When RbPuRuO6 (space group #74) is calculated with HSE, the computed band gap is 1.6 eV.